Computed values

Compound & Symmetry & System & Functional & Remark & Substitutional energy [eV] \\
\hline
Pt3 Rb2 S4 & Fmmm, No. 69 & O atom occupying a S lattice site ($\mathrm{O_{S}}$), site fraction 1/16 & DFT-r2SCAN & - & 0.3 \\
L12 Ni$_{3}$Ge & - & Pb atom occupying a Ge lattice site ($\mathrm{Pb_{Ge}}$), site fraction 1/8 & DFT-HSE06 & - & 1.9 \\
Pt1 Sc6 Sn2 & P31m, No. 157 & Ga atom occupying a Sn lattice site ($\mathrm{Ga_{Sn}}$), site fraction 1/12 & DFT-HSE06 & - & 0.4 \\
Sc3NiGa2Al3 & P31m & Hg substituting for Ga, 1 in 6 & PET-OMat-S (machine-learned potential) & - & 0.8 \\
yttrium aluminum garnet (Y$_{3}$Al$_{5}$O$_{12}$) & - & Hf atom occupying an Y lattice site ($\mathrm{Hf_{Y}}$), site fraction 1/12 & AM05 & doubtful: it includes the strain energy of another functional's geometry & 2.5 \\
LaCuO3 & R-3c & Cl substituting for O, 1 in 24 & DFT-r2SCAN & doubtful & 2.2 \\
ordered PtS$_{0.75}$Te$_{1.25}$ & P3m1, No. 156 & Br atom occupying a Te lattice site ($\mathrm{Br_{Te}}$) (site 2 of 5), site fraction 1/20 & PET-OMat-S (machine-learned potential) & doubtful: it includes the strain energy of another functional's geometry & 0.6 \\
C3 Ta1 V1 W1 & P3m1, No. 156 & Cr atom occupying a vanadium lattice site ($\mathrm{Cr_{V}}$), site fraction 1/4 & DFT-HSE06 & doubtful: the cells may be in different spin or electronic states, so their differences needn't come from the stated change & 0.7 \\
IrO2 & Pa-3 & Cd substituting for Ir, 1 in 16 & BLYP & doubtful: it includes the strain energy of another functional's geometry & 0.2 \\
ordered Hf$_{0.25}$Zr$_{0.5}$Ti$_{0.25}$S$_{2}$ & P1, No. 1 & Se atom occupying a S lattice site ($\mathrm{Se_{S}}$) (site 8 of 8), site fraction 1/16 & DFT (LDA) & doubtful: it includes the strain energy of another functional's geometry & 0.6 \\
ordered In$_{0.5}$Ga$_{0.5}$S$_{0.25}$Se$_{0.75}$ & P3m1, No. 156 & Mn atom occupying an In lattice site ($\mathrm{Mn_{In}}$) (next to 1 In and 3 S), site fraction 1/8 & rev-vdW-DF2 & doubtful & 0.9 \\
AlB2-type HfB2 & P6/mmm & Zr substituting for Hf, 1 in 8 & DFT-HSE06 & - & -0.1 \\
BeSe & P-3m1 & As substituting for Se, 1 in 18 & HSE06+D3(BJ) & doubtful: it includes the strain energy of another functional's geometry & 3.0 \\
Ca2Rh3Pt & R-3m & Mg substituting for Ca, 1 in 8 & optB88-vdW & doubtful: it includes the strain energy of another functional's geometry & 1.0 \\
Ca1 O4 Ru1 & I4$_{1}$/amd, No. 141 & La atom occupying a Ca lattice site ($\mathrm{La_{Ca}}$), site fraction 1/6 & r2SCAN+rVV10 & - & -1.5 \\
ordered CdSnP$_{1.5}$Sb$_{0.5}$ & C2, No. 5 & Se atom occupying a P lattice site ($\mathrm{Se_{P}}$) (site 2 of 2), site fraction 1/12 & rev-vdW-DF2 & doubtful: it includes the strain energy of another functional's geometry & -0.3 \\